DFT results

formula; symmetry; functional; remark; result
CdZn4S4Te; R3m; DFT (LDA); doubtful: it includes the strain energy of another functional's geometry; energy of formation -0.68 eV/atom
Mn3FeAl4; P4/mmm; PBEsol+SOC; -; net moment 0.75 μB/atom